Calculated properties

Task: estimate the r²SCAN+rVV10 result for the band of the antisymmetric Si-Cl stretch of Cl bonded to Si (mixed with the skeletal bend at Si bonded to three Cl and O; the lower in wavenumber of 2 such; one mode per cell) at the reacting site after the step O-H* + SiCl4 → O-SiCl3* + HCl on amorphous SiO₂ surface with 4.1 OH groups per nm² (1.5 nm² cell) (remark: one small patch, and a learned potential made the glass; the product may have lower forms).
Answer: bond length averaged over the stretching bonds 2.033 angstrom and Cartesian interatomic force constant along the bond 15.2 eV/Å²

Task: estimate the rev-vdW-DF2 result for the band of the symmetric C-H stretch of CH3 bonded to Si (9 modes per cell) on Si(111)–CH₃ at 100% coverage of the Si atop sites (1.2 nm² cell).
Answer: bond length averaged over the stretching bonds 1.101 angstrom

Q: What does PBEsol give for the band of the N-C stretch of CH3 bonded to N (mixed with the rock of CH3 bonded to C; the higher in wavenumber of 2 such; one mode per cell) at the reacting site after the step Hf(NEtMe)4 → Hf(NEtMe)3* + NEtMe* on bare β-Si3N4(0001) (1.5 nm² cell) (remark: the product may have lower forms)?
A: The bond length averaged over the stretching bonds is 1.451 angstrom.